Computed values

Si(110) covered by Zr2Si, with segregated Zn by r2SCAN with HSE06 band edges (remark: this method failed its lab check) => n-type SBH 0.37 eV, p-type SBH 0.75 eV
AgTa0.75Nb0.25O3/YScO3 on AgTa0.75Nb0.25O3(001) by a dielectric-dependent hybrid + SOC => band offset VBM(AgTa0.75Nb0.25O3) − VBM(YScO3) 0.726 eV, calculated band gap E_g of AgTa0.75Nb0.25O3 2.903 eV, calculated band gap E_g of YScO3 6.766 eV
Zn(0001) (P6_3/mmc)/ZrSe2(0001) (P-3m1) by r2SCAN+rVV10 with HSE06 band edges (remark: this method failed a lab check: a barrier's change between two metals on one substrate) => n-type SBH 0.15 eV, p-type SBH 0.70 eV
fluorite-type BaF2(111)/Ru(0001) interface by r2SCAN+rVV10 (remark: this method failed a lab check: a work of adhesion's change between two substrates) => work of separation W_sep 0.57 J m⁻², work of adhesion (capped at twice the metal surface energy) 0.57 J m⁻², equilibrium wetting angle θ_eq 146 degrees
Sc3Si5 on GaP(001) by r2SCAN with HSE06 band edges (remark: this method failed a lab check: a barrier's change between two contacts on one III–V crystal; this method failed a lab check: a barrier's change between two nitrides or other such compounds on Si or Ge) => n-type SBH 0.95 eV, p-type SBH 1.29 eV
crystalline Ru3Pb/a-ZrO2 by r2SCAN (remark: a learned potential made the glass) => vacuum WF of the gate electrode with the dielectric removed 4.236 eV, unrelaxed work of separation 1.384 J m⁻²
SiO2(001) (α-cristobalite type)/Re(0001) interface by r2SCAN+rVV10 with HSE06 band edges (remark: the interface didn't stay intact) => n-type SBH 3.33 eV
CdZnTe2(110) covered by VIr3 by r2SCAN => specific interfacial energy 1.44 J m⁻²